Calculated properties

- largely disordered PdZr on amorphous ZrO2 with 7 O/nm² between them: r2SCAN (remark: a learned potential made the glass; this method failed its lab check) metal gate effective work function 3.861 eV
- cubic GaN(110) on rhombohedral Bi$_2$Te$_3$(0001): r2SCAN+rVV10 work of interfacial separation 0.36 J m⁻², shortest distance across the interface 2.98 Å, interface dipole 0.44 eV
- bilayer with WTe$_2$ on top of Mo$_{0.5}$W$_{0.5}$Te$_2$: r2SCAN+rVV10 with HSE06 band edges barrier height for electrons going from Mo$_{0.5}$W$_{0.5}$Te$_2$ to WTe$_2$ 0.017 eV
- spinel ZnAl$_2$S$_4$(100) on monoclinic HfZrO$_4$(001) [ferroelectric hafnia (100)]: r2SCAN+rVV10 work of interfacial separation 1.38 J m⁻², shortest distance across the interface 1.75 Å, interface dipole 0.74 eV
- cubic MgPd(110) on top of orthorhombic Bi$_2$SiO$_5$(110): r2SCAN+rVV10 with HSE06 band edges (remark: this method failed a lab check: a barrier's change between two metals on one substrate) p-type Schottky barrier 3.54 eV
- Pb(111)/Al$_2$O$_3$(100) (β-gallia structure) interface: r2SCAN+rVV10 (remark: this method failed a lab check: a work of adhesion's change between two substrates) work of separation (WoS) 0.37 J m⁻², interfacial work of adhesion (bounded above by 2γ of the metal) 0.37 J m⁻², contact angle (CA) 101 ° [expt.: Pb on Al2O3 (α): work of adhesion = 0.19 J/m² ((0001) face, liquid metal, in Ar + H2, sessile drop contact angle)]
- tetragonal TiAlN$_2$(001) [rock salt (100)] on half-Heusler YNiSb(100): r2SCAN+rVV10 (remark: this method failed a lab check: work of separation) work of interfacial separation 2.26 J m⁻²
- P213 PdGa(100) on Imma BaAg2(011): r2SCAN+rVV10 work of interfacial separation 1.51 J m⁻², shortest distance across the interface 2.58 Å, work function difference (PdGa minus BaAg$_2$) 2.12 eV
- MgS–Zn$_{0.4375}$Cd$_{0.1875}$Mg$_{0.375}$S heterointerface, pseudomorphic on GaAs(001): HSE06 with spin–orbit coupling barrier height for electrons going from MgS to Zn$_{0.4375}$Cd$_{0.1875}$Mg$_{0.375}$S -0.537 eV, barrier height for holes going from MgS to Zn$_{0.4375}$Cd$_{0.1875}$Mg$_{0.375}$S -0.700 eV, computed energy gap of MgS 4.534 eV, computed energy gap of Zn$_{0.4375}$Cd$_{0.1875}$Mg$_{0.375}$S 3.297 eV
- hexagonal TaSi$_2$(10$\bar{1}$1) on TiO$_2$(100) (P4$_2$/mnm): r2SCAN+rVV10 (remark: this method failed a lab check: work of separation) work of interfacial separation 1.14 J m⁻²
- Cu$_2$Sb/3C-SiC(001) interface: r2SCAN with HSE06 band edges (remark: this method failed its lab check) n-type Schottky barrier 0.26 eV, p-type Schottky barrier 1.96 eV
- cubic ZnGa$_2$O$_4$(100) on fcc Pd(100): r2SCAN+rVV10 (remark: an idealized interface; this method failed its lab check) clamped-ion interfacial 1/C -2.0 m²/F, extra SiO₂-equivalent thickness with electronic screening only -0.7 Å
- L12 CuAu$_3$(100) on cubic Y$_3$Al$_5$O$_{12}$(100): r2SCAN+rVV10 (remark: this method failed a lab check: work of separation) work of interfacial separation 1.38 J m⁻²
- cubic TiN(100) on tetragonal BaHfN$_2$(001): r2SCAN+rVV10 (remark: this method failed a lab check: work of separation) work of interfacial separation 0.97 J m⁻²
- P63/mmc C(0001) on Fm-3m ZrO2(111): r2SCAN+rVV10 with HSE06 band edges (remark: this method failed a lab check: a barrier's change between two metals on one substrate) n-type Schottky barrier 1.42 eV, p-type Schottky barrier 3.57 eV
- a-Al$_2$O$_3$ with a largely disordered Tc$_3$Sr overlayer, interfacial oxygen 4.5 nm⁻²: r2SCAN with HSE06 band edges (remark: a learned potential made the glass; doubtful) p-type Schottky barrier 4.779 eV